First-principles data

* AsO$_6$PbSi [P312, no. 149]: r²SCAN+rVV10, from the Fermi surface mean plasma energy ħω_p 3.00 eV
* orthorhombic beryllium silicon nitride [Pna2$_1$, no. 33]: DFT-HSE06 theoretical band gap E$_g$ 6.49 eV
* Tl2BaSnTe4 [P-421c], temperature: 600, phases: crystal: r²SCAN+rVV10 volume of the crystal at 600 K from ab initio molecular dynamics 36.95 A^3/atom
* LiInS2 [R-3m]: DFT-r2SCAN E$_f$ -1.09 eV atom⁻¹
* Ge$_2$O$_5$Sr [C2/c, no. 15]: DFT-HSE06 theoretical E$_g$^dir 4.40 eV
* CdGeS [Imm2, no. 44]: DFT-HSE06 theoretical E$_g$^dir 0.77 eV
* MoO3 [R3c], gap: G0W0, wavelength: 193, thickness: 500: r²SCAN+U with independent particles and G0W0's gap difference in optical absorption threshold between polarizations 0.14 eV, absorption coefficient at 193 nm 153.72 per μm, theoretical maximum solar cell efficiency for a film 500 nm thick 0.0 %, high-frequency dielectric constant ε$_∞$ in the independent-particle approximation 5.27, Abbe number (ν$_d$) 18.3 [experiment: MoO3 (Pnma): electronic permittivity 5.31]
* Ag$_4$As$_4$CsGaSe$_{12}$Sn [I$\bar{4}$, no. 82]: r²SCAN+rVV10 crystallographic density D$_x$ 5.25 g/cc, energy relative to competing phases 19 meV per atom, energy of cohesion 3.15 eV atom⁻¹
* SbTe [P$\bar{3}$m1, no. 164]: r²SCAN+rVV10 crystallographic density D$_x$ 6.39 g/cc, energy relative to competing phases 2 meV per atom, energy of cohesion 2.76 eV atom⁻¹, density of states at the Fermi level 0.02 per eV per atom
* MnF4 [I41md], temperature: 300: r²SCAN+U r2SCAN+U BTE 4ph share of heat-carrying phonon scattering at T = 300 K 13.5 %, mean free path at which the normalized cumulative κ$_{ph}$ reaches 0.5 at 300 K in r²SCAN+U BTE calculations 29.6 nm
* CdCuInMgTe$_4$ [I$\bar{4}$, no. 82], bands: hse06, direction: fastest, kelvin: 300, field: 100, length: 50: ensemble Monte Carlo (on r²SCAN's valleys corrected by HSE06) average electron transit velocity for the first 50 nm traveled in a 100 kV/cm field 2.50 10⁷ cm/s, Monte Carlo electron mobility along the field 1200 cm2/V·s
* tetragonal Mo2B [I4/mcm], (112) surface: DFT-r2SCAN electron work function 3.87 eV
* Cu$_2$HgO$_4$Rb$_4$ [Pmna, no. 53]: r²SCAN+U E$_f$ -1.11 eV atom⁻¹
* KO$_6$VW [Pna2$_1$, no. 33]: DD-r²SCANH with spin-orbit coupling theoretical band gap E$_g$ 4.44 eV
* Cu$_3$Pd$_2$ [I4/mmm, no. 139]: the RPA on formation and cohesion (on r²SCAN's orbitals) RPA formation energy -0.13 eV atom⁻¹, RPA cohesive energy 3.51 eV atom⁻¹
* (001) O$_{13}$Ru$_3$Sr$_7$ surface [Pbam, no. 55]: DFT-r2SCAN E$_{surf}$ 0.72 J/m²